Within PBEsol, a neutral Sc vacancy (site 2 of 3) in GaSc5N6 (P-6m2) (36-atom cell, from the pure elements) (remark: doubtful) is found to have a formation energy of 9.98 eV.
the (11-20) LiNbO3-type lithium tantalate surface (7.8 Å film) was studied in PBEsol, where its electron affinity equals 3.92 eV.
Within MACE-MPA-0 (machine-learned potential), a neutral vacancy on the Te sublattice (V_Te) (next to 3 Sb) in Ge2SbAsTe5 (P3m1, #156) (36-atom cell, from the pure elements) (remark: doubtful: it includes the strain energy of another functional's geometry) is found to have a formation energy of 1.04 eV.
Within MACE-MPA-0 (machine-learned potential), a Sn-for-Sb substitution (Sn_Sb) (7-fold site) in Ir3Ge7-type molybdenum antimonide (1 in 28) is found to have a substitution energy of 0.14 eV.
Within PBE+D4, AgCuIn4 (I422) is found to have a density of states within about 0.4 eV of the Fermi level of 0.376 states/eV per atom.
Within HSE06, AlSc4N5 (I4/m) is found to have a calculated widest gap near the Fermi level of 1.288 eV and a calculated gap between filled and empty levels of 1.288 eV.
Sn3TiS4Te2Se2 (Cm, #8) was studied in PBEsol (remark: doubtful), where its volume equals 25.6 Å³ per atom.
Within PBEsol, a 2D sheet of rhombohedral molybdenum disulfide (5 layers) is found to have a mean electron effective mass of 0.71 electron masses.